Simulation summary

Compound	Space group	System	measured	Theory	Remark	Electron effective mass [m_0]
Cd2PtO4	Cmmm	-	-	WC	-	0.26
carbon disulphide	Pbcn	pressurized to 1 GPa	-	HSE06+D3	-	1.16
xenon	P63/mmc	pressurized to 1.5 GPa	-	r2SCAN+D3(BJ)	-	0.34
Zn2SSe	Cm	+1% uniaxial strain along [100]	-	PBEsol	-	0.13
LiScPb2O6	R3	-	-	LDA	-	0.41
AuInGeS4	I-4	-	-	WC	-	0.17
Ba10N4SeS3	P1	-	-	r2SCAN	-	0.39
F	I-43m	-	-	HSE06+D3	-	1.75
Ge2H4O2SSe	Pc	-	-	MS-PBEl	-	0.77
LiTiRhSn	F-43m	at the lattice parameters of LiZrRhSn	-	PBEsol	-	0.95
Cd3HgS4	Amm2	under biaxial strain of +1.5% in the (010) plane	-	PBEsol	-	0.09
C10H14O4Pt	P-1	-	-	rVV10	doubtful	2.78
MgZn5S5Se	P3m1	-	-	LDA	-	0.15
BaFBr	P4/nmm	at the lattice parameters of BaFCl	-	PBEsol	-	0.48
NaAg3HfTe4	P-43m	-	-	AM05	-	0.54
Be2Zn3S5	R3m	pressurized to 10 GPa	-	PBEsol	-	0.40
SrCaTi4O10	P1	-3% biaxial strain in (100), no Poisson relaxation	-	PBEsol	-	1.13
LaLuAl2O6	P4/mmm	pressurized to 6 GPa	-	r2SCAN	-	0.50
R-niobia	-	under biaxial strain of -1% in the (010) plane	Nb2O5 (α): electron mass = 4 m_e (oxygen-deficient, n-type, Seebeck effect)	r2SCAN	-	0.62
C3H20N4O10	Fmm2	pressurized to 2 GPa	-	r2SCAN+D3(BJ)	-	0.63
ScInAl2N4	Cmmm	-	-	SCAN+rVV10	doubtful	0.33
potassium hexafluoroantimonate(V)	Fm-3m	+1.5% [001] uniaxial strain, lateral dimensions fixed	-	r2SCAN	-	1.08
silicon dioxide	Cc	under biaxial strain of +1.5% in the (001) plane	SiO2 (amorphous): electron mass = 0.5 m_e (film, tunnelling effective mass, thermally grown thin oxide, Fowler-Nordheim tunnelling)	PBEsol	-	0.56
yttrium tantalate	Cmc21	-	-	PBEsol	doubtful	1.63